Calculated properties

TaNbMo$_{2}$Se$_{8}$ [#25] / optB88-vdW / density of electronic states g(E) within roughly 0.4 eV on either side of the Fermi level 0.382 states/eV per atom / frequency of the highest optical mode at Γ in the computed cell 321.4 1/cm
Ga2AlP2As [P3m1], (11-20) surface, 3.9 Å film / r2SCAN+D3(BJ)-ATM / EA 3.6 eV